{"formula": "PbZr0.25Ti0.75O3/SrHf0.75Sn0.25O3 heterostructure on a (001) PbZr0.25Ti0.75O3 substrate", "xc": "a dielectric-dependent hybrid + spin-orbit coupling", "valence band offset E_v(first layer) − E_v(second layer) [eV]": 1.46, "calculated bandgap of the first layer [eV]": 2.48, "calculated bandgap of the second layer [eV]": 6.83}
{"formula": "β-(Al0.625Ga0.375)2O3/β-(Al0.25Ga0.75)2O3 heterostructure on a (−201) β-(Al0.625Ga0.375)2O3 substrate", "xc": "a dielectric-dependent hybrid + spin-orbit coupling", "conduction band offset E_c(second layer) − E_c(first layer) [eV]": -0.748, "calculated bandgap of the first layer [eV]": 6.70, "calculated bandgap of the second layer [eV]": 5.70}
{"formula": "MgTa2Ni9", "sg": "P4/mmm, #123", "case": "partner: MgO(001)", "xc": "r2SCAN+rVV10", "r2SCAN+rVV10 work of adhesion to MgO(001) [J/m2]": 0.94}
{"formula": "In0.1875Al0.5625Ga0.25As/InAlAs (In fraction 0.625) heterostructure on a (001) In0.8125Al0.1875P substrate", "xc": "HSE06 + spin-orbit coupling", "conduction band offset E_c(second layer) − E_c(first layer) [eV]": -0.349, "valence band offset E_v(first layer) − E_v(second layer) [eV]": -0.157, "calculated bandgap of the first layer [eV]": 1.68, "calculated bandgap of the second layer [eV]": 1.17}
{"formula": "PdSe2/SnS2 van der Waals heterostructure", "xc": "r2SCAN+rVV10 with HSE06 band edges", "remark": "this method failed a lab check: barrier for holes", "valence band offset E_v(bottom layer) − E_v(top layer) [eV]": -1.36}
{"formula": "InGaP (In fraction 0.125)/AlP heterostructure on a (110) AlAs0.125P0.875 substrate", "xc": "HSE06 + spin-orbit coupling", "conduction band offset E_c(second layer) − E_c(first layer) [eV]": -0.572, "valence band offset E_v(first layer) − E_v(second layer) [eV]": 0.611, "calculated bandgap of the first layer [eV]": 2.19, "calculated bandgap of the second layer [eV]": 2.23}
{"formula": "La3Ni2B2N3", "sg": "I4/mmm", "case": "partner: Ti(0001), face: (0 0 1)", "xc": "r2SCAN meta-GGA", "r2SCAN work of adhesion to Ti(0001) [J/m2]": 2.16, "r2SCAN wetting ratio with Ti(0001)": 0.489}
{"formula": "cubic Co2FeGa(100)/tetragonal BaTiO3(100) interface, lattice match 2", "xc": "r2SCAN+rVV10", "shortest distance across the interface [Å]": 1.87, "interface dipole [eV]": -0.332}
{"formula": "SnSe2/WTe2 van der Waals heterostructure", "xc": "r2SCAN+rVV10", "remark": "unreliable, as it has next to no gap", "interlayer adhesion energy [meV/Å²]": 15.3, "d_int [Å]": 3.68, "interface dipole [eV]": 0.343}
{"formula": "P-3m1 Li2CeN2(0001) on R-3m GeSb2Te4(0001)", "xc": "r2SCAN+rVV10", "ideal work of separation (W_sep) [J/m2]": 0.418, "shortest distance across the interface [Å]": 2.72, "interface dipole [eV]": -1.27}
{"formula": "hexagonal Ti2InN(0001)/trigonal Li2CeN2(0001) interface", "xc": "r2SCAN+rVV10", "shortest distance across the interface [Å]": 3.02, "interface dipole [eV]": 2.08}
{"formula": "orthorhombic LaScO3(100)/cubic GaP(110) interface", "xc": "r2SCAN+rVV10", "ideal work of separation (W_sep) [J/m2]": 1.30, "shortest distance across the interface [Å]": 1.95, "interface dipole [eV]": -1.43}
{"formula": "Pnna SnWO4(110) on R-3m MgCN2(01-12)", "xc": "r2SCAN+rVV10 with HSE06 band edges", "valence band offset E_v(film) − E_v(substrate) [eV]": -0.346, "conduction band offset E_c(film) − E_c(substrate) [eV]": -3.59}
{"formula": "tetragonal InGaAs2(001) [zincblende (100)]/hexagonal Sc2O2S(0001) junction", "xc": "r2SCAN+rVV10 with HSE06 band edges", "valence band offset E_v(film) − E_v(substrate) [eV]": 1.86, "conduction band offset E_c(film) − E_c(substrate) [eV]": -0.819}
{"formula": "PbZrO3/LaInO3 heterostructure on a (001) LaInO3 substrate", "xc": "a dielectric-dependent hybrid + spin-orbit coupling", "valence band offset E_v(first layer) − E_v(second layer) [eV]": 0.659, "calculated bandgap of the first layer [eV]": 3.54, "calculated bandgap of the second layer [eV]": 4.78}
{"formula": "MgBr2 on GaSe", "xc": "r2SCAN+rVV10 with HSE06 band edges", "conduction band offset E_c(top layer) − E_c(bottom layer) [eV]": 1.19}